Simulation summary

DFT (r2SCAN) run on Ti at the (11-21)[1-100] symmetric tilt boundary in hexagonal close-packed Ru, replacing Ru, 4.77 solute atoms per nm² finished: shortest Ti-Ru distance = 2.47 Å, Bader charge of the Ti solute = 1.44 e, expansion normal to the boundary, relative to the clean one = 0.01 Å